Task: estimate the MACE-MPA-0 (machine-learned potential) result for InZnFe<sub>4</sub>Ti<sub>6</sub> (I4/mmm, #139).
Answer: formation energy -0.30 eV/atom

Task: estimate the GGA-PBEsol result for IrRuGe<sub>2</sub> (P4/mmm, #123) (remark: without LO-TO splitting).
Answer: highest zone-center phonon frequency 256 cm-1

Task: estimate the SevenNet-0 (machine-learned potential) result for InScN<sub>2</sub> (P4/nmm, #129) ((001) plane strained biaxially by -0.75%).
Answer: volume 12.1 Å³/atom

Task: estimate the r²SCAN result for Y2Ag2Se3S (Cm).
Answer: formation energy -1.47 eV/atom

Q: What does HSE give for Cd<sub>6</sub>Te<sub>4</sub>SSe (Cm, #8)?
A: The mean distance from S to its 4 nearest neighbours is 2.570 Å and the mean distance from Te to its 4 nearest neighbours is 2.838 Å.

Q: What does r²SCAN give for Y6WO12 (R-3) (+3% biaxial strain in the (11-20) plane, other dimensions held)?
A: The mean distance to the nearest neighbour is 2.120 Å, the shortest distance from O to its first shell of neighbours is 1.940 Å and the longest distance from O to its first shell of neighbours is 2.337 Å.

Q: What does GGA-PBEsol give for Ti2MoRu (Fm-3m) (remark: without LO-TO splitting)?
A: The highest zone-center phonon frequency is 275 cm-1.

Q: What does GGA-PBEsol give for Al<sub>2</sub>CuIr (Cmme, #67) (remark: doubtful)?
A: The electron-phonon coupling constant λ is 0.227 and the electrons' mean free path at 300 K is 50.54 nm.